First-principles data

PBE gives CaBi2O4 (space group Cmcm) a volume of 16.0 Å^3/atom.